the first transition state in the aqueous cleavage of the Hf-O bond of Hf(OH)3-OHf(OH)3 (a cluster model of HfO2) by NH2OH (by its O), 3 further explicit waters, etchant at 1 mol/L, a path on which the metal first binds the new group; at this point: Hf-O forms / ωB97M-V/SMD//B3LYP-D4 / Hf-O Wiberg bond order (bond to the leaving group) 0.50 / intrinsic atomic orbital charge on the central Hf 1.79 e / intrinsic atomic orbital charge on the leaving O -0.82 e / Hf-O Wiberg bond order (forming bond) 0.06
third transition state in the aqueous cleavage of the Hf-O bond of Hf(OH)3-OZr(OH)3 (a cluster model of doped or mixed HfO2) by H2O2 (keeping its O-O bond), 3 further explicit waters, etchant at 1 mol/L, a path on which the metal first binds the new group; at this point: H transfer / ωB97M-V/SMD//B3LYP-D4 / Hf-O Wiberg bond order (bond to the leaving group) 0.47 / intrinsic atomic orbital charge on the central Hf 1.68 e / intrinsic atomic orbital charge on the leaving O -0.83 e